1. FeGe2Mn3 (No. 72), (010) slab: RPBE Ead of H using RPBE 0.22 eV, Ead of S using RPBE -0.92 eV, ΔE_H* − ΔE_S* (RPBE) 1.14 eV
2. Cd8Mg8OSe12Te3 (No. 5): a fit to the RPA's screening (on r2SCAN's bands) range-separation parameter μ 1.16 Å⁻¹
3. AuBe2Ti2 (No. 127): r2SCAN volume 13.2 Å^3/atom
4. CuSi2Ti2 (No. 12), (20-1) slab: r2SCAN vacuum work function 4.52 eV